DFT results

At the r2SCAN+rVV10 level, CH₃CoNa₃O₇P₂ (P2₁/m, #11) shows an elastic constant C$_{11}$ of 52.1 GPa, an elastic constant C$_{12}$ of 35.5 GPa, an elastic constant C$_{13}$ of 31.0 GPa, an elastic constant C$_{22}$ of 94.1 GPa, an elastic constant C$_{23}$ of 35.3 GPa and an elastic constant C$_{33}$ of 105 GPa.
According to r2SCAN, BPd$_6$ (C2/c, No. 15) has an elastic constant C$_{46}$ of 11.7 GPa.
At the r2SCAN level, Si$_2$Sr$_3$Zn$_4$ (C2/m, No. 12) shows an elastic constant C$_{46}$ of -6.0 GPa.
According to r2SCAN, Si$_2$Ta$_3$Zr (Fmm2, No. 42) has an elastic constant C$_{11}$ of 338 GPa, an elastic constant C$_{12}$ of 131 GPa, an elastic constant C$_{13}$ of 120 GPa, an elastic constant C$_{22}$ of 369 GPa, an elastic constant C$_{23}$ of 108 GPa and an elastic constant C$_{33}$ of 372 GPa.
According to r2SCAN, Mg$_3$Pd$_2$RuSn$_3$ (P-62m, No. 189) has an elastic constant C$_{11}$ of 169 GPa, an elastic constant C$_{12}$ of 95.9 GPa, an elastic constant C$_{13}$ of 73.6 GPa, an elastic constant C$_{33}$ of 106 GPa and an elastic constant C$_{44}$ of 39.3 GPa.
According to r2SCAN, CaCd$_2$P$_2$ (P-3m1, No. 164) has an elastic constant C$_{11}$ of 126 GPa, an elastic constant C$_{12}$ of 42.0 GPa, an elastic constant C$_{13}$ of 32.9 GPa, an elastic constant C$_{33}$ of 98.7 GPa, an elastic constant C$_{44}$ of 34.2 GPa and an elastic constant C$_{14}$ of -1.2 GPa.
According to r2SCAN, Al$_{12}$Mg$_{16}$Sr (I-43m, No. 217) has an elastic constant C$_{11}$ of 99.6 GPa, an elastic constant C$_{12}$ of 29.8 GPa and an elastic constant C$_{44}$ of 22.1 GPa.
According to r2SCAN, K3Cu3As2 (R-3m) has an elastic constant C$_{11}$ of 45.5 GPa, an elastic constant C$_{12}$ of 13.3 GPa, an elastic constant C$_{13}$ of 19.7 GPa, an elastic constant C$_{33}$ of 53.2 GPa, an elastic constant C$_{44}$ of 16.6 GPa and an elastic constant C$_{14}$ of -10.7 GPa.
At the r2SCAN+rVV10 level, C$_{12}$H$_{26}$N$_8$O$_{10}$Pt (P-1, No. 2) shows an elastic constant C$_{24}$ of -0.2 GPa, an elastic constant C$_{25}$ of -1.2 GPa, an elastic constant C$_{26}$ of -4.2 GPa, an elastic constant C$_{34}$ of 3.3 GPa, an elastic constant C$_{35}$ of 1.8 GPa and an elastic constant C$_{36}$ of -0.1 GPa.
According to r2SCAN+U, CuCo2(AsO4)2 (P-1) has an elastic constant C$_{24}$ of 5.4 GPa, an elastic constant C$_{25}$ of 14.6 GPa, an elastic constant C$_{26}$ of -10.4 GPa, an elastic constant C$_{34}$ of 16.1 GPa, an elastic constant C$_{35}$ of 25.6 GPa and an elastic constant C$_{36}$ of -12.3 GPa.
At the r2SCAN level, epsilon-AuSn$_2$ shows an elastic constant C$_{44}$ of 17.0 GPa, an elastic constant C$_{55}$ of 23.5 GPa and an elastic constant C$_{66}$ of 23.9 GPa.
According to r2SCAN+rVV10, Bi$_2$Pd (Fm-3m, No. 225) has an elastic constant C$_{11}$ of 136 GPa, an elastic constant C$_{12}$ of 62.1 GPa and an elastic constant C$_{44}$ of 16.8 GPa.
According to r2SCAN, HfOsGe (P-62m) has an elastic constant C$_{11}$ of 379 GPa, an elastic constant C$_{12}$ of 148 GPa, an elastic constant C$_{13}$ of 161 GPa, an elastic constant C$_{33}$ of 317 GPa and an elastic constant C$_{44}$ of 117 GPa.
At the r2SCAN level, Al$_7$Au$_4$Sc$_3$ (C2/m, No. 12) shows an elastic constant C$_{11}$ of 190 GPa, an elastic constant C$_{12}$ of 73.3 GPa, an elastic constant C$_{13}$ of 67.8 GPa, an elastic constant C$_{22}$ of 203 GPa, an elastic constant C$_{23}$ of 95.7 GPa and an elastic constant C$_{33}$ of 166 GPa.
According to r2SCAN, phase II CsNO$_3$ has an elastic constant C$_{11}$ of 34.6 GPa, an elastic constant C$_{12}$ of 13.4 GPa, an elastic constant C$_{13}$ of 14.2 GPa, an elastic constant C$_{33}$ of 33.6 GPa, an elastic constant C$_{44}$ of 11.2 GPa and an elastic constant C$_{14}$ of -0.3 GPa.
At the r2SCAN level, FGe$_4$Na$_5$O$_{16}$Pr$_4$ (I-4, No. 82) shows an elastic constant C$_{11}$ of 132 GPa, an elastic constant C$_{12}$ of 71.8 GPa, an elastic constant C$_{13}$ of 60.7 GPa, an elastic constant C$_{33}$ of 144 GPa, an elastic constant C$_{44}$ of 42.4 GPa and an elastic constant C$_{66}$ of 33.1 GPa.
According to r2SCAN, AgCLa$_3$ (C2/m, No. 12) has an elastic constant C$_{46}$ of -5.3 GPa.
According to r2SCAN, B$_2$CNNi$_2$Y$_2$ (P4mm, No. 99) has an elastic constant C$_{11}$ of 293 GPa, an elastic constant C$_{12}$ of 128 GPa, an elastic constant C$_{13}$ of 115 GPa, an elastic constant C$_{33}$ of 305 GPa, an elastic constant C$_{44}$ of 98.6 GPa and an elastic constant C$_{66}$ of 139 GPa.
At the r2SCAN level, Eu$_3$O$_{16}$P$_4$Y (Cm, No. 8) shows an elastic constant C$_{44}$ of 39.7 GPa, an elastic constant C$_{55}$ of 103 GPa, an elastic constant C$_{66}$ of 32.1 GPa, an elastic constant C$_{15}$ of 17.7 GPa, an elastic constant C$_{25}$ of 30.9 GPa and an elastic constant C$_{35}$ of 28.0 GPa.
According to r2SCAN, Fe$_3$MnTi$_4$ (P4/mmm, No. 123) has an elastic constant C$_{11}$ of 363 GPa, an elastic constant C$_{12}$ of 93.4 GPa, an elastic constant C$_{13}$ of 67.6 GPa, an elastic constant C$_{33}$ of 327 GPa, an elastic constant C$_{44}$ of 81.0 GPa and an elastic constant C$_{66}$ of 86.2 GPa.
According to r2SCAN+rVV10, Se$_3$Y (Cmcm, No. 63) has an elastic constant C$_{11}$ of 148 GPa, an elastic constant C$_{12}$ of 15.8 GPa, an elastic constant C$_{13}$ of 71.9 GPa, an elastic constant C$_{22}$ of 66.9 GPa, an elastic constant C$_{23}$ of 16.1 GPa and an elastic constant C$_{33}$ of 148 GPa.
According to r2SCAN, DyAl (Pbcm) has an elastic constant C$_{44}$ of 46.5 GPa, an elastic constant C$_{55}$ of 36.2 GPa and an elastic constant C$_{66}$ of 56.4 GPa.
At the r2SCAN level, CsH$_3$O$_8$Se$_2$ (P2$_1$/c, No. 14) shows an elastic constant C$_{44}$ of 3.6 GPa, an elastic constant C$_{55}$ of 4.0 GPa, an elastic constant C$_{66}$ of 8.2 GPa, an elastic constant C$_{15}$ of -0.8 GPa, an elastic constant C$_{25}$ of -0.9 GPa and an elastic constant C$_{35}$ of 0.1 GPa.
According to r2SCAN, Cu$_3$Ir$_2$Zn$_4$ (C2/m, No. 12) has an elastic constant C$_{44}$ of 72.8 GPa, an elastic constant C$_{55}$ of 36.8 GPa, an elastic constant C$_{66}$ of 87.6 GPa, an elastic constant C$_{15}$ of 44.8 GPa, an elastic constant C$_{25}$ of -17.3 GPa and an elastic constant C$_{35}$ of -23.4 GPa.
At the r2SCAN+rVV10 level, MoSeTe (R3m, No. 160) shows an elastic constant C$_{11}$ of 155 GPa, an elastic constant C$_{12}$ of 38.3 GPa, an elastic constant C$_{13}$ of 15.1 GPa, an elastic constant C$_{33}$ of 43.7 GPa, an elastic constant C$_{44}$ of 15.1 GPa and an elastic constant C$_{14}$ of 3.7 GPa.
At the r2SCAN+U level, MoO$_2$Te (P-1, No. 2) shows an elastic constant C$_{11}$ of 171 GPa, an elastic constant C$_{12}$ of 105 GPa, an elastic constant C$_{13}$ of 113 GPa, an elastic constant C$_{22}$ of 194 GPa, an elastic constant C$_{23}$ of 97.5 GPa and an elastic constant C$_{33}$ of 238 GPa.
According to r2SCAN, PdRh$_9$Ti$_2$ (P4/mmm, No. 123) has an elastic constant C$_{11}$ of 366 GPa, an elastic constant C$_{12}$ of 195 GPa, an elastic constant C$_{13}$ of 192 GPa, an elastic constant C$_{33}$ of 374 GPa, an elastic constant C$_{44}$ of 167 GPa and an elastic constant C$_{66}$ of 175 GPa.
According to r2SCAN, AuLaS$_2$ (Pbcm, No. 57) has an elastic constant C$_{11}$ of 58.0 GPa, an elastic constant C$_{12}$ of 29.7 GPa, an elastic constant C$_{13}$ of 41.1 GPa, an elastic constant C$_{22}$ of 102 GPa, an elastic constant C$_{23}$ of 55.0 GPa and an elastic constant C$_{33}$ of 105 GPa.
At the r2SCAN level, Au$_3$Ga$_4$Sr (P4/mmm, No. 123) shows an elastic constant C$_{11}$ of 115 GPa, an elastic constant C$_{12}$ of 44.7 GPa, an elastic constant C$_{13}$ of 72.5 GPa, an elastic constant C$_{33}$ of 104 GPa, an elastic constant C$_{44}$ of 26.0 GPa and an elastic constant C$_{66}$ of 15.8 GPa.
According to r2SCAN+rVV10, BaNaS$_3$Sb (P2$_1$/c, No. 14) has an elastic constant C$_{44}$ of 21.8 GPa, an elastic constant C$_{55}$ of 17.8 GPa, an elastic constant C$_{66}$ of 15.6 GPa, an elastic constant C$_{15}$ of 7.2 GPa, an elastic constant C$_{25}$ of 0.9 GPa and an elastic constant C$_{35}$ of 0.1 GPa.
According to r2SCAN+rVV10, IrPtTe$_4$ (P2/m, No. 10) has an elastic constant C$_{46}$ of -9.9 GPa.
At the r2SCAN+rVV10 level, C$_8$H$_{18}$BrLiN$_2$O$_4$ (Fdd2, No. 43) shows an elastic constant C$_{11}$ of 26.0 GPa, an elastic constant C$_{12}$ of 10.3 GPa, an elastic constant C$_{13}$ of 16.6 GPa, an elastic constant C$_{22}$ of 34.0 GPa, an elastic constant C$_{23}$ of 6.8 GPa and an elastic constant C$_{33}$ of 17.2 GPa.